{"formula": "amorphous form of InGaZnO4", "case": "hydroxyl's O at interstitial H (charge -1; with two electrons trapped on metals)", "xc": "DFT (r2SCAN)", "remark": "such values missed their lab check; a learned potential made the glass; some sites may ionize in a larger cell; some sites aren't minima in HSE06; most sites include a lasting rearrangement of the glass; most sites are probably less stable than at charge +1", "¹⁷O C_Q magnitude (mean of 64 sites) [MHz]": 5.70, "min abs(C_Q) of ¹⁷O over 64 sites [MHz]": 3.89, "largest absolute ¹⁷O NQCC (C_Q) of 64 oxygen sites [MHz]": 7.53, "1σ scatter of absolute ¹⁷O C_Q values over 64 sites [MHz]": 0.85, "⟨abs(C_Q)⟩ of ¹⁷O over 5 sites bonded to 2 Ga [MHz]": 6.29}
{"formula": "vacant O site near the interface of orthorhombic-phase HfO2(100) on amorphous SiO2", "case": "distance into orthorhombic HfO2 from interface 2: 0.4 Å, site with 2 Hf bonds", "xc": "TASK", "remark": "one site in one model; shallow levels aren't counted", "most stable charge state for E_F at the valence band maximum of orthorhombic HfO2 [e]": 2, "stable charge state (E_F at CBM of orthorhombic HfO2) [e]": -2}
{"formula": "TiN/o-Hf0.5Zr0.5O2/TiN stack in short circuit ((001)-oriented Pca2_1 film, Ti-terminated (111) electrodes)", "case": "8 cation planes thick, ordered alloy, rock-salt TiN strained to fit the film, abrupt single-domain model, polarization counted from cubic fluorite, with Pt in place of the metal of the electrode's first plane at its top interface, polarized toward the top interface, at the interface that the polarization points toward", "xc": "r²SCAN+rVV10", "remark": "not checked against measurements; an electrode reconstructed", "interfacial separation (outermost film cations to first electrode plane) [Å]": 2.23, "Δz_buckling (first electrode layer) [Å]": 0.17, "areal Bader charge density of the nearer half of the electrode [e/nm²]": -3.48, "mean Bader charge q_Bader of the film's outermost O [e]": -1.18, "greatest out-of-plane protrusion of the film's O atoms past its interfacial cation layer [Å]": 0.30}
{"formula": "gas-phase protonolysis TS for GeCl4 + PH3 → GeCl3PH2 + HCl", "case": "on the singlet surface", "xc": "ωB97X-D3(BJ)", "magnitude of the imaginary vibrational frequency [1/cm]": 966, "Cl···P separation in the additional bonding contact between the reactants [Å]": 2.82, "Mayer bond order of the additional Cl–P bond between the two reactants": 0.23, "q_Hirshfeld (first reactant fragment) [e]": -0.36}
{"formula": "F-43m CdTe host with sodium incorporated at 6.25% of the cadmium lattice positions (9.0×10²⁰ cm⁻³)", "case": "ordered doping with neutral centers, lattice parameters constrained to undoped r2SCAN+rVV10 values, excluding spin-orbit coupling", "xc": "HSE06 on r²SCAN geometries", "remark": "not checked against measurements", "depth of the Fermi level below the VBM (pristine host, same hole density, compensating jellium) [eV]": 0.209}
{"formula": "zinc blende InP", "case": "(O_P + Be_In) complex, charge 0, C3v symmetry, local vibrational mode: the 7th highest of 8, 2-fold degenerate, in a phonon gap", "xc": "DFT (r2SCAN)", "kinetic energy fraction of the mode localised on the largest contributor of the 3 P neighbours at 2.17 Å from the defect Be": 0.22, "kinetic energy fraction of the mode localized on the 2nd largest contributor of the 3 P neighbors at 2.17 Å from the defect Be": 0.21, "3rd largest fractional contribution to the mode kinetic energy among the 3 P neighbors 2.17 Å away from the Be of the defect": 0.21, "fraction of the mode's kinetic energy localized on the defect's Be atom": 0.11}
{"formula": "Ni(CH2CHCH2)2* → Ni(CH2CHCH2)* + CH2CHCH2* step on a mixed Al/Ni-terminated NiAl(110) slab carrying 5.3 co-adsorbed C2H5 per nm²", "case": "0.94 nm² surface supercell", "xc": "optB88-vdW//rev-vdW-DF2", "remark": "the same calculation in rev-vdW-DF2 missed its lab check on clean surfaces' barriers; the layer has a lower arrangement that the search missed; the layer rearranges into a higher form than its reference, and a lower one may exist", "intrinsic activation energy of the surface step, from the adsorbed reactant [eV]": 1.67, "TS energy vs. gas-phase reactant [eV]": 1.11}
{"formula": "H-passivated GaN(0001), except at the reaction site", "case": "reaction SiH3* + H* → SiH4(g) (recombinative desorption) at two neighbouring top atoms (Ga-SiH3 and Ga-H), H on 3 of every 4 surface atoms, 1.05 nm² slab cell", "xc": "r²SCAN+rVV10", "remark": "this method missed its lab check on barriers; a higher saddle may lie on the way; the saddle covers only a later part of the step; the surface rearranged as it relaxed", "barrier height [eV]": 2.33, "overall reaction barrier, maximum energy rise from any state to a subsequent state, including product desorption [eV]": 2.57}
{"formula": "IrH(PF3)4* → Ir(PF3)4* + H* on Ir(111) precovered with 5.6 CO/nm²", "case": "1.61 nm² surface supercell", "xc": "harmonic transition-state theory on rev-vdW-DF2", "remark": "this method missed its lab check on clean surfaces' barriers; the barrier may be too high, as the path starts above the reactants' lowest state; may be too fast, as any rise to the separated fragments isn't counted", "log10 of the probability of reaction per impinging gas molecule at 300 °C, provided the layer does not block it": -11.7}
{"formula": "the aqueous equilibrium [TiO(H2O)5]²⁺ + C6H6O ⇌ [Ti(C6H5O)(OH)(H2O)4]²⁺ + H2O", "case": "ligand, in any protonation state: phenolate", "xc": "ωB97M-V/SMD//B3LYP-D4 with 12 explicit outer waters plus a DLPNO-CCSD(T) correction found without them", "remark": "not checked against measurements, and ωB97M-V/SMD's mean absolute error on binding constants is 2.5 log units", "log K at 25 °C": -1.7}
{"formula": "Ti3SiC2", "sg": "P63/mmc", "case": "interstitial Cd", "xc": "DFT (r2SCAN)", "remark": "not checked against measurements; it pushes an atom of Si off its site", "solution energy of Cd relative to bulk Cd [eV]": 2.32}
{"formula": "amorphous In-Zn-O with In:Zn = 5:1", "case": "In atom (bonded to 5 O; 3.50 Å from the defect) at an O vacancy (charge 0; the missing O was bonded to 2 In and 1 Zn; nearest metals In at 1.2 Å, In at 2.1 Å, Zn at 2.2 Å, Zn at 3.1 Å and In at 3.4 Å)", "xc": "HSE06 on r²SCAN geometries", "remark": "such values missed their lab check, which had only other elements; a learned potential made the glass", "quadrupole coupling constant C_Q of ¹¹⁵In [MHz]": -241}
{"formula": "4H-SiC", "sg": "P63mc, no. 186", "case": "(V_C + Sc_Si) complex, global-minimum configuration found for each charge state", "xc": "DFT (r2SCAN)", "remark": "not checked against measurements", "defect relaxation volume for q = 0 [Å3]": 5.0, "rate of change of formation energy with (001) in-plane biaxial tensile strain at charge 0 [meV/%]": -93, "strain derivative of the defect formation energy for uniaxial stress along [100] (tensile strain positive), charge state 0, minimum over defect orientations [meV/%]": -67, "rate of change of the formation energy with uniaxial-stress tensile strain along [100], q = 0, highest value over orientations [meV/%]": 23}
{"formula": "gas-phase protolysis Pt(CH3)3Cp + CH3CH2OH → Pt(CH3CH2O)(CH3)2Cp + CH4", "xc": "transition-state theory with Eckart tunneling on r²SCAN-D4//ωB97X-D3(BJ)", "remark": "the same calculation in ωB97M-V missed its lab check on rates", "log10 of the high-pressure-limit rate constant (cm³ molecule⁻¹ s⁻¹) at 100 °C": -35.5, "log10 of the high-pressure-limit rate constant (cm³ molecule⁻¹ s⁻¹) at 200 °C": -31.4, "log10 of the high-pressure-limit rate constant (cm³ molecule⁻¹ s⁻¹) at 300 °C": -28.5, "log10 of the high-pressure-limit rate constant (cm³ molecule⁻¹ s⁻¹) at 400 °C": -26.5}
{"formula": "solid Fe(C17H31Si)2 (C17H31Si has SMILES CC(C)[Si]([C-]1C=CC(C)(C)C=C1)(C(C)C)C(C)C)", "case": "molecular crystal, SG P-1, 2 f.u./primitive cell", "xc": "rev-vdW-DF2", "average Fe–C bond length [Å]": 2.079, "closest intermolecular C···H contact [Å]": 2.74, "minimum intermolecular H–H distance [Å]": 2.20, "minimum intermolecular C–C distance [Å]": 3.48}
{"formula": "α-PbO2-type TiO2 with 1 Pb for Ti and 2 F for O in 16 formula units", "case": "lowest arrangement found, stress-free", "xc": "HSE06 on r²SCAN+rVV10 geometries", "remark": "the same calculation in r2SCAN+rVV10 missed its lab check; the rutile cell can't hold a distortion that may lower it; the α-PbO2-type cell is partly reconstructed; these methods wrongly put other TiO2 phases below rutile; the α-PbO2-type cell's phonons weren't tested", "E − E_rutile [meV per formula unit]": -16.9}
{"formula": "hexagonal GaN (P63mc) in which Cl substitutes for 1.39% of the N (dopant concentration 6.1×10²⁰ cm⁻³)", "case": "periodically repeated neutral dopants, lattice constants fixed at the undoped r2SCAN values, no SOC", "xc": "LAK on r²SCAN geometries", "remark": "the same calculation in HSE06 missed its lab check", "Burstein–Moss shift of the undoped host at the same electron concentration in the rigid-band approximation [eV]": 1.488, "electron optical mass (pristine host, rigid-band model, same carrier concentration) [m_e]": 0.460, "unscreened plasma energy of the undoped host in the rigid-band approximation at the same electron concentration [eV]": 1.91}
{"formula": "amorphous Ga-Zn oxide (Ga:Zn = 1:5)", "case": "H atom (neighbours Zn at 1.67 Å (which has 3 O), Zn at 1.74 Å (3 O); nearest O at 2.90 and 2.92 Å) at an O vacancy holding one H (charge 0; as H on metal; the missing O was bonded to 1 Ga and 2 Zn; nearest metals Zn at 1.8 Å, Zn at 2.1 Å, Zn at 2.7 Å, Ga at 2.7 Å and Zn at 2.8 Å)", "xc": "LAK on r²SCAN geometries", "remark": "not checked against measurements; a learned potential made the glass; this form is never the stable one in HSE06", "¹H Fermi contact hyperfine coupling [MHz]": 7.0, "¹H hyperfine coupling tensor principal component (smallest in magnitude) [MHz]": 6.0, "intermediate-magnitude principal value of the ¹H hyperfine tensor [MHz]": 6.6, "¹H A-tensor principal value (largest by absolute value) [MHz]": 8.6}
{"formula": "amorphous Ga-Zn-O with Ga:Zn = 2:1", "case": "O atom (bonded to 3 Ga at 1.80 to 2.04 Å), melt-quench model no. 6, without defects", "xc": "HSE06 on r²SCAN geometries", "remark": "such values missed their lab check; a learned potential made the glass", "electric quadrupole coupling constant C_Q of the O-17 nucleus [MHz]": 6.05}
{"formula": "CH3OH on Mo(321) precovered with 1.2 ethylbenzene molecules per nm²", "case": "1.67 nm² cell, PhEt: ethylbenzene", "xc": "rev-vdW-DF2", "remark": "this method missed its lab check on clean surfaces; the clean surface's cell may differ in width", "change in adsorption energy relative to the clean surface (positive = weaker binding) [eV]": 0.12}
{"formula": "fluorine segregated at the Ru(0001)∥Si-terminated 3C-SiC(111) coincidence interface", "case": "0.76 nm² of interface per solute atom, surface cell ratio 4:3, relative rotation 30°, residual SiC strain 1.4% / 1.4%", "xc": "DFT-PBEsol", "remark": "the same calculation in r2SCAN missed its lab check; an idealized interface, with no sites tried inside the SiC; includes a transfer of charge that parted faces wouldn't have", "Δ(2γ_int) per solute atom in the Rice-Wang model, solute on the SiC fracture surface (negative = embrittling) [eV]": -4.85}
{"formula": "O vacancy in the interface region of SiO2 on relaxed Si0.25Ge0.75(001)", "case": "z = 1.6 Å into a-SiO2 (z = 0 at interface 2), bonding neighbors: 2 Si", "xc": "DFT (r2SCAN)", "remark": "one site in one model; the same calculation in HSE06 missed its lab check", "effective U for charge state +1 [eV]": -2.26}
{"formula": "Zn interstitial near the amorphous HfO2/amorphous In3GaZn2O8 interface", "case": "2.7 Å into the amorphous In3GaZn2O8 from interface 2, bonded to 4 O at charge +2", "xc": "DFT (r2SCAN)", "remark": "one site in one model; shallow levels aren't counted", "thermodynamically stable charge state for all Fermi levels in the gap of amorphous In3GaZn2O8 [e]": 2}
{"formula": "Ge(110), with one H on each top Ge atom", "case": "etch step (*Ge)(*GeH)2GeCl + HF(g) → (*Ge)(*GeH)GeClF + *GeH2 (HF breaking the Ge-Ge chain bond), 1.36 nm² cell", "xc": "transition-state theory on rev-vdW-DF2//r²SCAN+rVV10", "remark": "r2SCAN+rVV10 missed its lab check on barriers", "log10 of the reaction rate per free site in s⁻¹ from the gas phase at 1 Torr and 25 °C": -27.8, "log10 of the reaction rate per free site in s⁻¹ from the gas phase at 1 Torr and 250 °C": -14.5, "log10 of the reaction rate per free site in s⁻¹ from the gas phase at 1 Torr and 600 °C": -7.3, "log10 of the forward rate constant (s⁻¹) at 25 °C, starting from the adsorbed reactant": -23.1, "log10 of the forward rate constant (s⁻¹) at 250 °C, starting from the adsorbed reactant": -7.9, "log10 of the forward rate constant (s⁻¹) at 600 °C, starting from the adsorbed reactant": 0.2}
{"formula": "bare IrO2(110)", "case": "recoil ejection of O from the surface, kick along the outward normal to the O atom, which has 2 O-Ir bonds to the surface and is outermost, 1.20 nm² cell at 0 K, one trajectory after a recoil of 5.914 eV", "xc": "r²SCAN molecular dynamics", "O height change z(6.71 fs) − z(0) [Å]": 0.53, "O height change z(15.31 fs) − z(0) [Å]": 1.06, "O height change z(27.45 fs) − z(0) [Å]": 1.58, "O height change z(41.66 fs) − z(0) [Å]": 2.00, "O height change z(65.66 fs) − z(0) [Å]": 2.54}
{"formula": "MoCl4* → MoCl3* + Cl* on Mo-precovered, Si-terminated Mo3Si(110) (17.7 Mo/nm²)", "case": "1.35 nm² surface supercell", "xc": "rev-vdW-DF2", "remark": "this method missed its lab check on clean surfaces' barriers; no saddle, as the path falls straight to the products; a reactant or product has no intact minimum", "energy of the highest point on the proposed path relative to the gas-phase reactant [eV]": -7.66}
{"formula": "amorphous multicomponent oxide with In, Ga and Zn cations in a mole ratio of 1:1:4", "case": "Zn atom (with a share of the trapped electrons; neighbours O at 1.98, 1.98 and 2.16 Å; nearest metal Zn at 2.51 Å; 1.51 Å from the defect) at an O vacancy (charge 0; the missing O was bonded to 1 In and 3 Zn; nearest metals Zn at 1.5 Å, Zn at 1.6 Å, Zn at 1.6 Å, In at 2.4 Å and Zn at 3.6 Å)", "xc": "HSE06 on r²SCAN geometries", "remark": "such values missed their lab check; a learned potential made the glass", "zinc-67 quadrupolar coupling C_Q [MHz]": 27.0, "η (EFG)": 0.71}
{"formula": "gaseous W(O)Et4", "case": "name: tetraethyloxotungsten", "xc": "ωB97X-D3(BJ)", "largest carbon–tungsten–oxygen bond angle [degrees]": 126}
{"formula": "Ti(0001) with a terrace Br coverage of 3.4 nm⁻²", "case": "etch step *TiBr2 + *Br → TiBr3(g) (the Ti is an adatom, and takes Br from the terrace), surface unit cell of 1.19 nm²", "xc": "r²SCAN+rVV10", "remark": "r2SCAN+rVV10's magnetism here may be an artefact; the open-shell product is less sure", "ZPE correction to the reaction energy with products fully separated [eV]": -0.02}
{"formula": "amorphous In-Zn oxide (In:Zn = 1:2)", "case": "O atom (neighbours Zn at 2.03 Å (which has 5 O), In at 2.09 Å (3 O), In at 2.11 Å (5 O), Zn at 2.14 Å (4 O); 2.93 Å from the defect) at an O vacancy (charge 0; the missing O was bonded to 3 In and 1 Zn; nearest metals In at 1.2 Å, Zn at 2.1 Å, In at 2.3 Å, In at 3.1 Å and In at 3.2 Å), 1 eV broadening, energy scale calibrated to ZnO's measured peak", "xc": "LAK with a full core hole on r²SCAN geometries", "remark": "such values missed their lab check; a learned potential made the glass; the structure isn't a minimum in HSE06", "O K-edge XANES onset energy at σ = 0.25 Mb [eV]": 531.28, "centroid energy of the O K-edge absorption spectrum between 528 and 548 eV [eV]": 538.56, "E_peak (O K-edge XAS, peak 1 of 2) [eV]": 535.6, "energy of the 2nd of 2 peaks in the O K-edge XANES [eV]": 544.9}
{"formula": "Mn on W's site beside O on Se's site in free-standing monolayer 2H-WSe2", "xc": "r²SCAN+rVV10", "favored charge state with the Fermi energy at the gap centre [e]": 0.00}
{"formula": "hydroxylated m-ZrO2(001) with 7.5 bridging OH groups per nm²", "case": "reaction O-H* + Ta(NMe2)5 → O-Ta(NMe2)4* + HNMe2 (first ligand exchange), surface cell area 1.07 nm²", "xc": "r²SCAN+rVV10", "remark": "crowded by its periodic images", "zero-point energy correction to the activation energy from the adsorbed state [eV]": -0.05, "zero-point energy correction to the transition-state energy relative to the separated reactants [eV]": -0.05}